First-principles data

Ba3SiGe2O9 (R-3m) was studied in HSE06, where its formation energy referenced to the R-3m phases of BaSiO3 and BaGeO3 equals -25.04 meV atom⁻¹.
Ba3Si2GeO9 (R-3m) was studied in r²SCAN (remark: doubtful: the cell and its end members may not have kept one structure), where its formation energy referenced to the R-3m phases of BaSiO3 and BaGeO3 equals 40.03 meV atom⁻¹.